First-principles data

1. W3MoSe6Te2 [Pm, monoclinic]: r²SCAN+D3(BJ) average distance from Se to its 3 nearest neighbors 2.535 angstrom
2. W2Ta2SeSTe6 [Pm, monoclinic]: DFT-PBEsol average distance from Se to its 3 nearest neighbors 2.632 angstrom, average distance from S to its 3 nearest neighbors 2.499 angstrom
3. Sn2Mo2Se7S [Pm]: PBE+D3(BJ) average distance from Se to its 3 nearest neighbors 2.631 angstrom, average distance from S to its 3 nearest neighbors 2.552 angstrom
4. Ca4SeS3O12 [Pm, monoclinic]: DFT-PBE average distance from Se to its 3 nearest neighbors 1.733 angstrom, average distance from S to its 3 nearest neighbors 1.556 angstrom
5. HfSnSe4 [Pc, monoclinic]: DFT-PBEsol average distance from Se to its 3 nearest neighbors 2.718 angstrom
6. In3GaSe3S [Pm, monoclinic]: PBE+D3(BJ) average distance from Se to its 3 nearest neighbors 2.599 angstrom, average distance from S to its 3 nearest neighbors 2.540 angstrom
7. Ga4Se2STe3 [Cm, monoclinic]: PBE+D3(BJ) average distance from Se to its 3 nearest neighbors 2.658 angstrom, average distance from S to its 3 nearest neighbors 2.418 angstrom
8. W3MoS4Te3Se [Pm, monoclinic]: r²SCAN+D3(BJ) average distance from Se to its 3 nearest neighbors 2.529 angstrom, average distance from Te to its 3 nearest neighbors 2.706 angstrom
9. ordered P2Se0.5S2.5 [Cm, monoclinic]: PBE+D3(BJ) average distance from Se to its 3 nearest neighbors 2.456 angstrom, average distance from S to its 3 nearest neighbors 2.356 angstrom
10. Ge4S2TeSe [Pm, monoclinic]: rVV10 average distance from Se to its 3 nearest neighbors 2.630 angstrom, average distance from Te to its 3 nearest neighbors 2.795 angstrom
11. ordered Bi2Se2.5S0.5 [Pm, monoclinic]: PBE+D3(BJ) average distance from Se to its 3 nearest neighbors 2.940 angstrom, average distance from S to its 3 nearest neighbors 2.750 angstrom
12. Pd2TeSeS2 [Pc, monoclinic]: DFT-PBEsol average distance from Se to its 3 nearest neighbors 2.394 angstrom, average distance from Te to its 3 nearest neighbors 2.523 angstrom
13. Sn4S6TeSe [Pm, monoclinic]: PBE+D3(BJ) average distance from Se to its 3 nearest neighbors 2.702 angstrom, average distance from Te to its 3 nearest neighbors 2.916 angstrom